When Cr substituting for Ga in beta-gallium sesquioxide in C2/m (charge 0, spin 3/2, on the Ga site with 6 O at a mean 2.00 Å, about Cs symmetry, nucleus: Ga with 4 O at 1.83 to 1.87 Å, 3.41 Å from the atom with the most spin, mean of 2 alike) is calculated with HSE, the ⁶⁹Ga quadrupole coupling constant is 15.3 MHz, the quadrupolar asymmetry parameter η_Q is 0.66, the net spin within the atom's Voronoi cell is 0.002 electrons, the s contribution to the site's PAW-sphere spin magnetisation is 0.001 electrons and the site-projected net spin of p character (PAW sphere) is 0.001 electrons.
We ran r2SCAN on HSE06 geometries on the Ti interstitial in wurtzite gallium mononitride in P63mc (charge +2, spin 1, about C3v symmetry, nucleus: Ga with 4 N at 1.94 to 1.98 Å, 3.79 Å from the atom with the most spin, mean of 3 alike) and found that its ⁶⁹Ga quadrupole coupling constant is 8.59 MHz and its net spin within the atom's Voronoi cell is 0.004 electrons.
When Al on Ga's site next to a vacancy of Ga in InGaZnO4 in P2/m (Ga and Zn ordered in rows, charge -2, spin 1/2, about Cs symmetry, nucleus: Ga with 4 O at 1.80 to 1.94 Å, 4.09 Å from the atom with the most spin, mean of 2 alike) is calculated with DD-PBE0 on HSE06 geometries, the ⁶⁹Ga quadrupole coupling constant is -31.1 MHz and the net spin within the atom's Voronoi cell is 0.000 electrons.